Formula  System  Method  Remark  Result
oxygen vacancy in low-density amorphous InGaZnO<sub>4</sub> (4.75 g/cm³)  168-atom sample no. 7, Fermi level at the conduction band minimum, against ½O2  HSE06 (relaxed in HSE06)  a learned potential made the glass; not checked against measurements  E<sub>f</sub> at the most stable site (q = 0) 2.21 eV
interstitial H in amorphous In-Ge oxide (In:Ge = 5:1)  155-atom sample no. 1, Fermi level at the conduction band minimum, against ½H2  HSE06  a learned potential made the glass; not checked against measurements; the trap may ionise in a larger cell  minimum E<sub>form</sub> over sites (q = -1, hydroxyl next to 2 trapped electrons) 0.39 eV
H interstitial in an amorphous Sn-Zn mixed oxide (Sn:Zn = 1:1 by moles of metal)  155-atom sample no. 6, Fermi level at the conduction band minimum, against ½H2  HSE06 (relaxed in HSE06)  a learned potential made the glass; not checked against measurements; includes a lasting rearrangement of the glass  minimum E<sub>form</sub> over sites (q = -1, hydroxyl next to 2 trapped electrons) 0.70 eV
interstitial hydrogen in amorphous indium gallium zinc oxide (In:Ga:Zn = 2:3:1)  174-atom sample no. 2, Fermi level at the conduction band minimum, against ½H2  HISS  a learned potential made the glass; not checked against measurements  minimum E<sub>form</sub> over sites (q = -1, hydroxyl next to 2 trapped electrons) -0.36 eV